Calculated properties

## AgCr₄AlS₈ (F4̄3m), neutral Al antisite on the Cr site, calculated in a cell of 28 atoms
DFT-PBEsol results
remark: not the ground state
total spin moment per cell: 21 Bohr magnetons
maximum spin magnetic moment on a single atom: 2.749 Bohr magnetons

## Zn4HfSnO8 (P2/m), N substituting for O (next to 2 Sn and 2 Zn), 1 in 16
DFT-PBEsol results
total spin moment per cell: 1 Bohr magnetons
maximum spin magnetic moment on a single atom: 0.377 Bohr magnetons